{"formula": "ZnIr2Sn2", "sg": "P-3m1, #164", "case": "lattice parameters set to MgIr2Sn2 values", "xc": "LDA+SOC", "D(E) averaged from about 0.2 eV below to about 0.2 eV above EF [states/eV per atom]": 0.508}
{"formula": "In4NAs3", "sg": "Amm2, #38", "xc": "HSE06", "D(E) averaged from about 0.2 eV below to about 0.2 eV above EF [states/eV per atom]": 0.081}
{"formula": "LiPdP", "sg": "F-43m, #216", "case": "lattice parameters set to CuPdP values", "xc": "HSE06", "D(E) averaged from about 0.2 eV below to about 0.2 eV above EF [states/eV per atom]": 0.422, "average Fermi velocity [10⁵ m/s]": 8.885}
{"formula": "Mo2TiS3Se3", "sg": "P3m1, #156", "case": "lattice parameters set to Hf2TiS3Se3 values", "xc": "LDA", "D(E) averaged from about 0.2 eV below to about 0.2 eV above EF [states/eV per atom]": 0.523}
{"formula": "CuBiOTe", "sg": "P4/nmm, #129", "xc": "PBEsol", "D(E) averaged from about 0.2 eV below to about 0.2 eV above EF [states/eV per atom]": 0.102}
{"formula": "VSe2", "sg": "R3m", "xc": "PBEsol+SOC", "D(E) averaged from about 0.2 eV below to about 0.2 eV above EF [states/eV per atom]": 0.464, "maximum local spin moment [μ_B]": 0.836, "largest magnitude of the atomic orbital moment μL [μ_B]": 0.003}
{"formula": "Si4GeSn3", "sg": "Cmm2", "case": "+4.5% biaxial strain in the (001) plane, other dimensions held", "xc": "v2-sregTM", "D(E) averaged from about 0.2 eV below to about 0.2 eV above EF [states/eV per atom]": 0.035}
{"formula": "V4RhAu3", "sg": "I4/mmm, #139", "xc": "AM05", "D(E) averaged from about 0.2 eV below to about 0.2 eV above EF [states/eV per atom]": 0.965}
{"formula": "Li3In", "sg": "Fm-3m, #225", "case": "3 GPa", "xc": "BEEF-vdW", "D(E) averaged from about 0.2 eV below to about 0.2 eV above EF [states/eV per atom]": 0.377, "average Fermi velocity [10⁵ m/s]": 8.774}
{"formula": "Sr2PdCu", "sg": "R3m, #160", "case": "-3% (11-20) biaxial strain", "xc": "HSE06", "D(E) averaged from about 0.2 eV below to about 0.2 eV above EF [states/eV per atom]": 0.555, "average Fermi velocity [10⁵ m/s]": 5.366, "strain energy [meV per atom]": 8.457, "average in-plane stress (tensile positive) [GPa]": -1.437}
{"formula": "Ir2PdLi3", "sg": "Cmmm", "xc": "r2SCAN", "D(E) averaged from about 0.2 eV below to about 0.2 eV above EF [states/eV per atom]": 0.764}
{"formula": "Ru4NiPdAl4", "sg": "Amm2, #38", "case": "-1.5% [001] uniaxial strain, lateral dimensions fixed", "xc": "MS-PBEl", "D(E) averaged from about 0.2 eV below to about 0.2 eV above EF [states/eV per atom]": 0.981}
{"formula": "SiW", "sg": "P4/nmm, #129", "xc": "HSE12s", "D(E) averaged from about 0.2 eV below to about 0.2 eV above EF [states/eV per atom]": 0.197, "average Fermi velocity [10⁵ m/s]": 5.658}
{"formula": "InGaTe", "sg": "P3m1, #156", "case": "+2% [0001] uniaxial strain, lateral dimensions fixed", "xc": "HSE06", "D(E) averaged from about 0.2 eV below to about 0.2 eV above EF [states/eV per atom]": 0.234, "average Fermi velocity [10⁵ m/s]": 7.592, "strain energy [meV per atom]": 1.316, "uniaxial stress (tension positive) [GPa]": 0.682}
{"formula": "TiRhZn", "sg": "P4mm, #99", "xc": "r²SCAN+rVV10", "D(E) averaged from about 0.2 eV below to about 0.2 eV above EF [states/eV per atom]": 0.482}
{"formula": "TaNbMo2", "sg": "P4/mmm, #123", "xc": "rSCAN", "D(E) averaged from about 0.2 eV below to about 0.2 eV above EF [states/eV per atom]": 0.592, "average Fermi velocity [10⁵ m/s]": 7.425}
{"formula": "Ta4WRu3", "sg": "P4/mmm", "xc": "r2SCAN", "D(E) averaged from about 0.2 eV below to about 0.2 eV above EF [states/eV per atom]": 0.868}
{"formula": "La2Rh", "sg": "R-3m", "case": "-0.8% biaxial strain in the (0001) plane", "xc": "optB88-vdW", "D(E) averaged from about 0.2 eV below to about 0.2 eV above EF [states/eV per atom]": 1.081, "average Fermi velocity [10⁵ m/s]": 3.466, "strain energy [meV per atom]": 0.396, "average in-plane stress (tensile positive) [GPa]": -0.318}
{"formula": "TiS2", "sg": "P6_3mc, #186", "xc": "LDA (VWN)", "D(E) averaged from about 0.2 eV below to about 0.2 eV above EF [states/eV per atom]": 0.214}
{"formula": "TiSnS3Se", "sg": "Pm, #6", "xc": "OFR2", "D(E) averaged from about 0.2 eV below to about 0.2 eV above EF [states/eV per atom]": 0.245}
{"formula": "NiP", "sg": "Cmcm, #63", "xc": "AM05", "D(E) averaged from about 0.2 eV below to about 0.2 eV above EF [states/eV per atom]": 0.401, "average Fermi velocity [10⁵ m/s]": 6.450}
{"formula": "La2AsTe", "sg": "R-3m, #166", "xc": "r2SCAN", "D(E) averaged from about 0.2 eV below to about 0.2 eV above EF [states/eV per atom]": 0.441, "average Fermi velocity [10⁵ m/s]": 5.387, "unscreened plasma energy averaged over polarisation directions [eV]": 3.528, "free-carrier plasma energy in the ab plane [eV]": 3.728, "bare c-axis plasma frequency ωp,c [eV]": 3.090, "(ρλ)_avg over directions [10⁻¹⁶ Ω m²]": 23.37}
{"formula": "2H-TaTe2", "xc": "LDA (VWN)", "D(E) averaged from about 0.2 eV below to about 0.2 eV above EF [states/eV per atom]": 0.892}
{"formula": "Ta2ZrGe6", "sg": "C222, #21", "xc": "WC", "D(E) averaged from about 0.2 eV below to about 0.2 eV above EF [states/eV per atom]": 0.269}